[r²SCAN+D3(BJ)] monoclinic K2PBr5 (C2, No. 5) (remark: doubtful: it includes the strain energy of another functional's geometry): ΔEf = -1.27 eV atom⁻¹
[rSCAN] Pb3ZnSe2Te2 (R3m) (remark: doubtful: it includes the strain energy of another functional's geometry): ΔEf = -0.49 eV atom⁻¹
[GAM] tetragonal Rb2HfCl4Br2 (I4/mmm, No. 139): ΔEf = -1.80 eV atom⁻¹
[DFT-PBEsol] tetragonal ScYInGa (P4mm, No. 99): ΔEf = -0.57 eV atom⁻¹
[SOGGA11] hexagonal CsIrS2 (P63/mmc, No. 194): ΔEf = -0.29 eV atom⁻¹
[MACE-MPA-0 (machine-learned potential)] cubic ZrRhCo4 (F-43m, No. 216): ΔEf = -0.25 eV atom⁻¹
[DFT-HSE06] Co2NiSn4 (R-3m): ΔEf = 0.09 eV atom⁻¹
[MS-B86bl] tetragonal Ni2AuSn (I4/mmm, No. 139) (remark: doubtful: it includes the strain energy of another functional's geometry): ΔEf = -0.14 eV atom⁻¹
[r²SCAN+D3(BJ)] monoclinic ordered In2S0.5Se2.5 (C2/m, No. 12) (remark: doubtful: it includes the strain energy of another functional's geometry): ΔEf = -0.64 eV atom⁻¹
[PET-MAD-S 1.6 (machine-learned potential)] RbAgZrF6 (P312): ΔEf = -3.21 eV atom⁻¹
[DFT (LDA)] tetragonal Ni2AuCu3 (P4/mmm, No. 123) (remark: doubtful: it includes the strain energy of another functional's geometry): ΔEf = 0.05 eV atom⁻¹
[HSE06+D3(BJ)] NaNbOCl4 (C2): ΔEf = -1.86 eV atom⁻¹